DFT results

When a Ti dopant on a Hf site (Ti(Hf)) in ferroelectric orthorhombic hafnia is calculated with DD-RSH-CAM, the distance from the Ti atom to its nearest neighbour, O (charge -2) is 2.15 Å and the displacement of the Ti atom from the lattice site (charge -2) is 0.05 Å. We ran hybrid DFT (HSE06) on the Ti interstitial (Tiᵢ) in bixbyite indium(III) oxide (Ia3̄) (remark: this charge state isn't settled) and found that its distance from the Ti atom to its nearest neighbour, O (charge +4) is 1.86 Å and its distance from the Ti atom to its nearest neighbour, O (charge +3) is 1.95 Å.